Computed values

## InGaZnO4 in the amorphous state, O atom (bonded to 2 In, 1 Ga and 1 Zn; 3.01 Å from the defect) at interstitial H (charge -1; as H on metal; nearest metals Zn at 1.6 Å, Ga at 1.7 Å, Zn at 3.0 Å, Zn at 3.2 Å and Ga at 3.3 Å)
LAK on r²SCAN geometries results
remark: such values missed their lab check; a learned potential made the glass; usually not the lowest form at this charge
oxygen-17 quadrupolar coupling C_Q: -3.00 MHz